First-principles data

InGaZnO4 (amorphous, quench rate = 270 K/ps), O atom (neighbours In at 2.05 Å (which has 5 O), In at 2.05 Å (5 O), In at 2.10 Å (6 O)), defect-free, melt-quenched sample 1, broadened by 1 eV, energy scale aligned to the experimental peak of ZnO by r2SCAN with a full core hole (remark: such values missed their lab check; a learned potential made the glass) => oxygen K-edge XAS onset (0.25 Mb cross-section threshold) 531.27 eV, O K-edge absorption centroid position in the 528–548 eV window 538.56 eV, X-ray absorption peak energy E_p (O K edge, 1st of 4 peaks) 532.6 eV, O K-edge photoabsorption peak location (no. 2 of 4) 535.8 eV, O K-edge absorption peak energy (3rd of 4 peaks) 539.9 eV, photon energy of the 4th of 4 absorption maxima at the oxygen K edge 544.2 eV